PET-MAD-S 1.6 (machine-learned potential) gives neutral interstitial zinc in La2MgPt3Zn4 (P-4m2) (30-atom simulation cell, with respect to the elemental phases) a defect formation energy of 0.8 eV.
HISS gives Ga2SeSi (I-42d) a calculated smallest direct gap of 2.158 eV and a hole mass (harmonic mean over directions) of 0.224 m_e.
TASK predicts that Rb2PbO3 (Pnma) has a calculated smallest direct gap of 2.650 eV.
WC predicts that the Cu2F6La (110) surface (C2/m) (film 11.1 angstroms in thickness) has a work function of 5.2 eV.
BEEF-vdW predicts that Mg4HfZr3Cu3AgIn4 (R3m) (remark: doubtful: it includes the strain energy of another functional's geometry) has an energy of formation of -0.1 eV per atom.
LDA gives a sheet of PbBi2Po4 (R-3m) (2 layers) a calculated smallest direct gap of 0.308 eV.
r2SCAN predicts that a neutral sodium vacancy (site 3 of 3) in Cl6LuNa3 (R3) (supercell size: 30 atoms) has a net spin moment of the cell of 1 μB and a largest spin moment on one atom of 0.143 μB.
WC predicts that a ruthenium-on-iridium substitution in Al6IrSi2 (P31m) (substituted fraction x = 1/6) (remark: doubtful) has a density of states within about 0.4 eV of the Fermi level of 0.267 states/eV per atom.
LDA predicts that a neutral silver-on-indium antisite defect in AgCa2In (Fm-3m) (32-atom simulation cell, with respect to the elemental phases) (remark: doubtful: it includes the strain energy of another functional's geometry) has a defect formation energy of 0.7 eV.
LDA predicts that CuGaSTe (Cc) has a calculated band gap of 0.6 eV.
HSE06 predicts that Hf2FeCu (Fm-3m) (remark: doubtful: it includes the strain energy of another functional's geometry) has an energy of formation of 0.0 eV per atom.
mBJ predicts that AsNa3Sb2Sr3 (P-62m) has a mean electron mass of 0.37 electron masses.
HSE06+D3 predicts that a freestanding sheet of ordered Hf0.8Zr0.2Se2 (C2/m) (layer count 2) has a calculated band gap of 1.2 eV.
r²SCAN+rVV10 predicts that a neutral oxygen vacancy (next to 1 Co) in CoHfO8Sr4 (Cmmm) (28-atom simulation cell, with respect to the elemental phases) (remark: doubtful: it includes the strain energy of another functional's geometry) has a defect formation energy of 3.8 eV.
r2SCAN predicts that the (110) surface of V3Mn2Co (P4/mmm) (4.0 Å film) (remark: doubtful) has a density of states within about 0.2 eV of the Fermi level of 0.893 states/eV per atom, a spin polarisation near the Fermi level of -28.35 % and a largest spin moment on one atom of 2.441 μB.
r²SCAN+SOC gives a neutral iridium-on-silicon antisite defect (next to 1 Ir, 7 Ru and 6 Si) in IrRu7Si8 (Fmmm) (32-atom simulation cell, with respect to the elemental phases) (remark: doubtful: it includes the strain energy of another functional's geometry) a defect formation energy of 2.7 eV.